At the hybrid DFT (HSE06) level, tetragonal CsNaS in P42/mmc shows a theoretical density of 2.830 g/cc, an average nearest-neighbor distance ⟨d_NN⟩ of 3.296 Å, an a-axis length of 5.397 Å, a cell parameter along the c axis of 7.572 Å and an average distance from the Na site to its 4 nearest neighbors of 3.296 Å.
According to hybrid DFT (HSE06), rhombohedral K2AuH in R-3m has a theoretical density of 3.735 g/cc, an average nearest-neighbor distance ⟨d_NN⟩ of 3.052 Å, an a-axis length of 4.338 Å, a cell parameter along the c axis of 22.61 Å and an average distance from the K site to its 6 nearest neighbors of 3.143 Å.